DFT results

Crystal & Symmetry & System & Method & Result \\
\hline
Sr2InSbN4 & C2/m & (100) facet, 11.6-Å-thick slab & PBE & mean nearest-neighbour distance 2.295 angstrom; slab thickness d between the centres of the outermost atoms 10.82 angstrom; shortest interatomic distance 2.118 angstrom \\
GeS2 (germanium disulfide) & P42/nmc & 2D sheet, thickness of 2 layers & PBE+D3(BJ) & mean nearest-neighbour distance 2.253 angstrom; thickness t measured between outermost atomic centres 8.317 angstrom; mean interlayer d-spacing 5.454 angstrom \\
Li2NbBiO6 & R-3 & (11-20) surface, 10.4 Å film & PBEsol & mean nearest-neighbour distance 1.949 angstrom; slab thickness d between the centres of the outermost atoms 9.727 angstrom; shortest interatomic distance 1.770 angstrom \\
TiPtSi2 & Pmn21 & (100) facet, 4.0-Å-thick slab & PBEsol & mean nearest-neighbour distance 2.442 angstrom; slab thickness d between the centres of the outermost atoms 2.269 angstrom; shortest interatomic distance 2.405 angstrom \\
ScAlO3 (scandium aluminate) & C2/m & (100) facet, 18.5-Å-thick slab & PBEsol & mean nearest-neighbour distance 1.829 angstrom; slab thickness d between the centres of the outermost atoms 16.36 angstrom; shortest interatomic distance 1.755 angstrom \\
TiCu & P-6m2 & (11-20) facet, 4.1-Å-thick slab & PBE & mean nearest-neighbour distance 2.599 angstrom; slab thickness d between the centres of the outermost atoms 2.620 angstrom; shortest interatomic distance 2.519 angstrom \\
TaNbC & P3m1 & (11-20) surface, 4.7 Å film & PBEsol & mean nearest-neighbour distance 2.092 angstrom; slab thickness d between the centres of the outermost atoms 2.965 angstrom; shortest interatomic distance 2.063 angstrom \\
β-Ga2O3 & C2/m & (001) surface, 11.2 Å film & LDA & mean nearest-neighbour distance 1.829 angstrom; slab thickness d between the centres of the outermost atoms 10.27 angstrom; shortest interatomic distance 1.775 angstrom \\
PdAu & R-3m & (11-20) surface, 7.2 Å film & PBE & mean nearest-neighbour distance 2.774 angstrom; slab thickness d between the centres of the outermost atoms 5.676 angstrom; shortest interatomic distance 2.727 angstrom \\
BaMg2 & P63/mmc & (10-10) facet, 5.6-Å-thick slab & LDA & mean nearest-neighbour distance 3.219 angstrom; slab thickness d between the centres of the outermost atoms 3.905 angstrom; shortest interatomic distance 2.970 angstrom \\
AlCu & P4/mmm & (110) facet, 10.0-Å-thick slab & PBEsol & mean nearest-neighbour distance 2.556 angstrom; slab thickness d between the centres of the outermost atoms 8.301 angstrom; shortest interatomic distance 2.521 angstrom \\
α-lithium gallate & - & (11-20) facet, 5.8-Å-thick slab & LDA & mean nearest-neighbour distance 1.887 angstrom; slab thickness d between the centres of the outermost atoms 4.312 angstrom; shortest interatomic distance 1.820 angstrom \\
Ge5Si2C & P3m1 & (11-20) facet, 3.8-Å-thick slab & LDA & mean nearest-neighbour distance 2.144 angstrom; slab thickness d between the centres of the outermost atoms 2.715 angstrom; shortest interatomic distance 1.785 angstrom \\
FeCoNi & I4mm & (110) facet, 6.9-Å-thick slab & PBEsol & mean nearest-neighbour distance 2.395 angstrom; slab thickness d between the centres of the outermost atoms 5.244 angstrom; shortest interatomic distance 2.361 angstrom \\
ScZnAlO4 & R3m & (11-20) surface, 6.4 Å film & PBEsol & mean nearest-neighbour distance 1.883 angstrom; slab thickness d between the centres of the outermost atoms 5.183 angstrom; shortest interatomic distance 1.769 angstrom \\
MoPt & Pmma & (001) surface, 14.7 Å film & LDA & mean nearest-neighbour distance 2.686 angstrom; slab thickness d between the centres of the outermost atoms 12.78 angstrom; shortest interatomic distance 2.658 angstrom \\
rutile (titanium dioxide) & - & (110) facet, 13.0-Å-thick slab & r2SCAN & mean nearest-neighbour distance 1.865 angstrom; slab thickness d between the centres of the outermost atoms 12.51 angstrom; shortest interatomic distance 1.787 angstrom \\
rock salt strontium sulfide & - & (110) facet, 12.7-Å-thick slab & r2SCAN & mean nearest-neighbour distance 2.934 angstrom; slab thickness d between the centres of the outermost atoms 10.60 angstrom; shortest interatomic distance 2.890 angstrom \\
In2AlP2Sb & I4mm & (100) facet, 7.4-Å-thick slab & PBE & mean nearest-neighbour distance 2.525 angstrom; slab thickness d between the centres of the outermost atoms 6.875 angstrom; shortest interatomic distance 2.328 angstrom \\
Mg3ZnO4 & R-3m & (11-20) facet, 4.5-Å-thick slab & PBE & mean nearest-neighbour distance 2.056 angstrom; slab thickness d between the centres of the outermost atoms 2.966 angstrom; shortest interatomic distance 1.994 angstrom \\
Pb2SeTe & R-3m & (11-20) facet, 4.4-Å-thick slab & PBEsol & mean nearest-neighbour distance 2.871 angstrom; slab thickness d between the centres of the outermost atoms 2.366 angstrom; shortest interatomic distance 2.821 angstrom \\
CdO & F-43m & (110) surface, 7.1 Å film & LDA & mean nearest-neighbour distance 2.107 angstrom; slab thickness d between the centres of the outermost atoms 5.401 angstrom; shortest interatomic distance 2.062 angstrom \\
BVS4 & I-4 & (100) facet, 10.1-Å-thick slab & PBEsol & mean nearest-neighbour distance 1.942 angstrom; slab thickness d between the centres of the outermost atoms 9.827 angstrom; shortest interatomic distance 1.802 angstrom \\
NiAs-type PtSn & P63/mmc & (11-20) facet, 6.2-Å-thick slab & PBEsol & mean nearest-neighbour distance 2.674 angstrom; slab thickness d between the centres of the outermost atoms 4.085 angstrom; shortest interatomic distance 2.650 angstrom \\